First-principles data

Within HSE06, the Be_Ga-Mg_Ga complex in beta-Ga2O3 (charge -1, spin 1/2, on the Ga site with 4 O at a mean 1.84 Å and the Ga site with 6 O at a mean 2.00 Å, about C1 symmetry, nucleus: Ga with 4 O at 1.83 to 1.86 Å, 3.36 Å from the atom with the most spin) (remark: the isotropic part lacks core polarization) is found to have a smallest-magnitude principal value of the ⁶⁹Ga hyperfine tensor of -9.08 MHz, a middle principal value of A(⁶⁹Ga) by magnitude of -10.4 MHz and a gallium-69 hyperfine parameter along the principal axis of strongest coupling of -10.5 MHz. The Ca_Ga-Si_Ga complex in GaN (charge +1, spin 1/2, about C1 symmetry, nucleus: Ga with 4 N at 1.93 to 1.96 Å, 1.96 Å from the atom with the most spin) was studied in HSE06 (remark: the isotropic part lacks core polarization), where its smallest-magnitude principal value of the ⁶⁹Ga hyperfine tensor equals -94.7 MHz, its middle principal value of A(⁶⁹Ga) by magnitude equals -97.8 MHz and its gallium-69 hyperfine parameter along the principal axis of strongest coupling equals -99.9 MHz. Within HSE06, the B_Ga-O_As complex in GaAs (charge 0, spin 1/2, about C3v symmetry, nucleus: Ga with 4 As at 2.45 to 2.46 Å, 6.51 Å from the atom with the most spin, mean of 3 alike) (remark: this charge is never the stable one; the isotropic part lacks core polarization) is found to have a smallest-magnitude principal value of the ⁶⁹Ga hyperfine tensor of 21.7 MHz, a middle principal value of A(⁶⁹Ga) by magnitude of 21.7 MHz and a gallium-69 hyperfine parameter along the principal axis of strongest coupling of 23.3 MHz. Within HSE06, the C_Al-Ga_Al complex in corundum (Al2O3) (charge +2, spin 1/2, about C1 symmetry, nucleus: Ga with 5 O at 1.81 to 2.12 Å, part of the defect, 4.26 Å from the atom with the most spin) (remark: the isotropic part lacks core polarization) is found to have a smallest-magnitude principal value of the ⁶⁹Ga hyperfine tensor of -0.85 MHz, a middle principal value of A(⁶⁹Ga) by magnitude of -1.90 MHz and a gallium-69 hyperfine parameter along the principal axis of strongest coupling of -1.91 MHz. Within HSE06, O on P's site next to a vacancy of Ga in zinc-blende GaP in F-43m (charge 0, spin 1, about C3v symmetry, nucleus: Ga with 4 P at 2.34 to 2.37 Å, 2.34 Å from the atom with the most spin, mean of 3 alike) (remark: the isotropic part lacks core polarization) is found to have a smallest-magnitude principal value of the ⁶⁹Ga hyperfine tensor of -21.7 MHz, a middle principal value of A(⁶⁹Ga) by magnitude of -23.6 MHz and a gallium-69 hyperfine parameter along the principal axis of strongest coupling of -24.9 MHz.